Calculated properties

ωB97M-V//ωB97X-D3(BJ) predicts that the gas-phase reaction WCl5 + Si(OCH3)(OSiH3)3 → W(CH3O)Cl4 + SiCl(OSiH3)3 (second reactant: a molecular model of a methoxy group; surface modeled: silica) (remark: not checked against measurements; strong spin-orbit coupling is left out) has a 298 K activation enthalpy for the doublet channel measured from the separated-reactant asymptote of 11.6 kJ mol⁻¹.
PBE0-D3(BJ) gives the gas-phase reaction Te(OiPr)2 → Te(OH)(OiPr) + propene (remark: not checked against measurements) a Δ‡H at 298 K (one step) of 223.2 kJ mol⁻¹ and a single-step entropy of activation, ΔS‡, at 298 K and 1 bar of 12 J/(mol K).
PBE0-D3(BJ) predicts that the gas-phase reaction SiHMe3 + NH3 → SiHMe2(NH2) + CH4 (remark: not checked against measurements; the barrier from the reactants' complex may be much higher) has an enthalpy of activation at 298 K (one step, relative to separated reactants) of 197.0 kJ mol⁻¹ and a ΔS‡ (298 K, 1 bar), one step, relative to separated reactants of -135 J/(mol K).
r2SCAN-D4//PBE0-D3(BJ) predicts that the gas-phase reaction ZrCl4 + H2O → ZrCl3(OH) + HCl (remark: not checked against measurements; the saddle lies below the separated products; the barrier from the reactants' complex may be much higher) has an enthalpy of activation at 298 K (one step, relative to separated reactants) of 7.0 kJ mol⁻¹.